DFT results

According to r2SCAN on r2SCAN+rVV10 geometries, a slab model of the orthorhombic Pca21 Hf0.5Zr0.5O2 (001) surface (free-standing, 6 cation layers) (polarization parallel to c, Hf and Zr on alternate planes, 1×2 cell, 2 × (OH⁻ added at the polarization's positive face, H⁺ added at its negative face), 2 In substituting Hf and 1 O vacancy per 53 Å² cell, dopants in the middle layers of the film) (remark: not checked against measurements; includes a rearrangement of a face) has a solution energy (taking up bixbyite In2O3 and giving off monoclinic HfO2) of 0.203 eV per In.